Simulation summary

Crystal	Case	Theory	Result
polar orthorhombic ZrO2 (space group Pca2_1) with 6.25% of the cations replaced by Y and 3.12% of the anions replaced by H	zero stress, one Zr30Y2O62H2 special quasirandom structure (SQS)	r2SCAN+rVV10	mean qB(Y) 2.23 e; mean qB(Zr) 2.68 e; mean qB(O) -1.35 e; mean qB(H) -0.66 e
Y-doped antipolar orthorhombic Pbca HfO2 with 6.25% Y on the cation sites and 1.56% charge-compensating O vacancies on the O sites	epitaxially strained to the (001) plane of the polar phase at -2% biaxial strain, in its own lowest-energy orientation, single Hf30Y2O63 SQS	r2SCAN+rVV10	mean qB(Y) 2.25 e; mean qB(Hf) 2.72 e; mean qB(O) -1.37 e